Computed values

Task: estimate the HSE result for Si₄S₇O (space group P1) (on the lattice of Ge4S7O).
Answer: theoretical Eg^dir 4.041 eV

Q: What does HSE give for ordered Cd₀.₅Mg₀.₅O (space group P4/mmm)?
A: The theoretical Eg^dir is 3.695 eV.

Task: estimate the GW (G₀W₀@PBE) result for Cu3TaSe4 (space group P-43m) (on the lattice of Cu3AsSe4).
Answer: theoretical Eg^dir 1.271 eV

Task: estimate the r²SCAN result for SbInO₃ (space group Pna2₁).
Answer: theoretical Eg^dir 3.164 eV

Task: estimate the DSH result for Bi₂S₂Se (space group R-3m).
Answer: theoretical Eg^dir 1.608 eV

Task: estimate the GGA-PBEsol result for YScInN₃ (space group I4mm) (-0.8% biaxial strain in the (001) plane).
Answer: theoretical Eg^dir 0.566 eV

Task: estimate the PBE0 result for ZrSiC2 (space group R3m).
Answer: theoretical Eg^dir 2.505 eV

Q: What does HSE give for TiSn₂Se₆ (space group C2/m) (-1% biaxial strain in the (001) plane) (remark: doubtful)?
A: The theoretical Eg^dir is 0.899 eV.